DFT results

We ran r²SCAN on an N dangling bond (backed by three Ga) with added F near the interface of SiO2 on the polar faces of GaN (1.1 Å into the GaN from interface 2, the N face, (000-1), of GaN against SiO2) (remark: one site in one model; the site was built around H, so may be tight; a lower structure may be missing; the passivant doesn't stay bonded at the defect; the defect moves or rebonds away from this site; not checked against measurements) and found that its binding energy (positive if bound) relative to a free F atom (charge -1 before and after) is 2.38 eV, its binding energy (positive if bound) relative to a free F atom (Fermi level at mid-gap of GaN) is 2.24 eV and its binding energy (positive if bound) relative to a free F atom (Fermi level at the CBM of GaN) is 2.95 eV.